Simulation summary

Compound	Symmetry	Case	Functional	Remark	Result	observed
VHf3NbC5	-	(010) thin film, about 9 Å thick (on the ordered crystal's own axes), with W for the outermost Nb	HISS	-	computed band gap 0.00 eV	-
tetragonal Ni5Cu4	I4/mmm	(001) surface, 7.0 Å film	r2SCAN	doubtful	magnetic moment 0.34 μB per atom	-
tetragonal YPd2Zn4	P4_2/mnm	(100) surface, 11.0 Å film	HSE06	doubtful: it includes the strain energy of another functional's geometry	surface energy 1.47 J/m²	-
trigonal Nb8CN3	P-3m1	C_N^{×} (site 2 of 2), 48-atom cell, from the pure elements	HSE06	doubtful: it includes the strain energy of another functional's geometry	formation energy 0.56 eV	-
cubic Zr3Al2O	P4_132	(001) surface, 3.7 Å film	optPBE-vdW	-	density of states within about 0.2 eV of the Fermi level 1.030 states/eV per atom	-
tetragonal Ti2Ge	P4/nmm	H_i^{×}, 24-atom cell	r2SCAN	-	largest shift of a host atom 0.058 Å	-
β1-Cu3Al	Fm-3m	-	r2SCAN+rVV10	-	density of states within about 0.4 eV of the Fermi level 0.262 states/eV per atom	-
trigonal Rb2LiRhH6	P-3m1	-	HISS	-	electron effective mass 0.91 electron masses	-
Ba2N2At	P-1	Ca substituting for Ba, 1 in 12	r2SCAN	doubtful: it includes the strain energy of another functional's geometry	substitution energy 0.58 eV	-
TaBSe	R-3m	sheet, 1 layer	r2SCAN+D3(BJ)	-	mean distance to the nearest neighbour 2.289 Å; height between the outermost atoms 6.636 Å; lattice constant a 3.241 Å	-
orthorhombic Rb2CoSe2	Ibam	Fe_Co, 1 in 6	PBE0	not the ground state	computed widest gap near the Fermi level 3.131 eV; computed gap between filled and empty levels 3.131 eV; net spin moment of the cell 19 μB; largest spin moment on one atom 3.630 μB	-
tetragonal ditantalum silicide (Ta2Si)	I4/mcm	Mo_Ta, 1 in 16	optB88-vdW	-	density of states within about 0.4 eV of the Fermi level 0.624 states/eV per atom	-
orthorhombic MnFe2Co8Ni	Cmm2	V_Co^{×} (next to 11 Co and 1 Ni), 36-atom cell, from the pure elements	PBEsol	doubtful	formation energy 2.73 eV	-
orthorhombic Pd3Ag4	Immm	(010) surface, 5.9 Å film	HSE06	-	density of states within about 0.2 eV of the Fermi level 0.260 states/eV per atom	-
Pd4SeS3	P-1	-	PET-MAD-S 1.6 (machine-learned potential)	-	formation energy -0.46 eV per atom	-
trigonal FeMnCo2Ni8	P-31m	-	PBEsol	-	magnetic moment 1.13 μB per atom	-
tetragonal ordered Cd0.5Zn0.5O	I-42d	V_Cd^{×}, 32-atom cell	N12-SX	doubtful	computed widest gap near the Fermi level 0.967 eV	-
Ag3PSe4	Pmn21	(100) surface, 11.8 Å film	rVV10	-	computed smallest direct gap 1.056 eV	-
triclinic Re2SSeTe2	P-1	-	r2SCAN+D3(BJ)	-	hole mass (harmonic mean over directions) 0.581 m_e	-
rhombohedral NiCu	R-3m	-	PET-OMat-S (machine-learned potential)	-	volume 11.2 Å³ per atom	-
Nb14MoIn	P4/mmm	Ta substituting for Nb (site 2 of 5), 1 in 28	r2SCAN-L	doubtful: it includes the strain energy of another functional's geometry	substitution energy 0.03 eV	-
Bi2TeSe2	Cm	-	rVV10	-	formation energy -0.31 eV per atom	Bi2TeSe2 (R-3m): formation enthalpy -128 kJ/mol
In5GaAs4Sb2	Pmm2	Al substituting for In (site 1 of 5), 1 in 10	r2SCAN	-	substitution energy -0.32 eV	-
TiCo2Si	-	(110) thin film, about 8 Å thick, with Rh for the outermost Co	HSEsol	doubtful	work function 4.43 eV	-
tetragonal Pt5SnP	P4/mmm	-	HSE12	-	density of states within about 0.4 eV of the Fermi level 0.252 states/eV per atom	-
Mg3Pd4Al2	P-3m1	Cd substituting for Pd (8-fold site), 1 in 16	PBEsol	-	density of states within about 0.4 eV of the Fermi level 0.347 states/eV per atom	-
hexagonal Sc3RhPd2Ga3	P-62m	(10-10) surface, 6.3 Å film	BEEF-vdW	-	density of states within about 0.2 eV of the Fermi level 0.835 states/eV per atom	-
PbSnS2	R3m	Sb substituting for S (6-fold site), 1 in 14	LDA	doubtful: it includes the strain energy of another functional's geometry	substitution energy 1.46 eV	-
rhombohedral KBa2O6I	R-3	Ca_K, 1 in 4	PBEsol+D3(BJ)-ATM	-	computed widest gap near the Fermi level 2.506 eV; computed gap between filled and empty levels 0.000 eV	-
La2RhAs2	P63/mmc	(10-10) surface, 11.0 Å film	HSE12	-	computed band gap 0.00 eV	-
tetragonal IrIn2O6	P4_2/mnm	(001) surface, 9.8 Å film	r2SCAN+D3(BJ)	-	electron affinity 4.68 eV	-
K2CdO2	Pbcn	Cs substituting for K, 1 in 16	PET-MAD-S 1.6 (machine-learned potential)	-	substitution energy 0.36 eV	-